Within DFT-HSE06, ZnHgSeTe (C2, no. 5) (P1-type order, 67% pairs of dissimilar atoms) is found to have an energy relative to the Cc order of 6.549 meV/atom.